CdSnAsP [I2₁2₁2₁, orthorhombic] was studied in PBEsol, where its alloy formation enthalpy from the I4̄2d parent compounds CdSnP₂ and CdSnAs₂ equals 4.482 meV/atom.